DFT results

* TiPd6Hg (space group P4/mmm): DFT-r2SCAN Drude plasma energy ħΩ_p 4.22 eV, root-mean-square Fermi velocity 3.85 ×10⁵ m/s, ρ0λ product 12.6 ×10⁻¹⁶ Ω m², ωp,min 2.97 eV, ωp,max 4.72 eV, best-axis ρλ 10.6 ×10⁻¹⁶ Ω m²